First-principles data

ThIr<sub>5</sub>(10-10) grown on monoclinic HfO<sub>2</sub>(10-1) by r2SCAN+rVV10 → shortest interatomic distance across the interface 2.17 Å, interface dipole potential -0.149 eV
Tl(0001) grown on La<sub>2</sub>O<sub>2</sub>Se(0001) by r2SCAN+rVV10 → shortest interatomic distance across the interface 2.82 Å, interface dipole potential 0.683 eV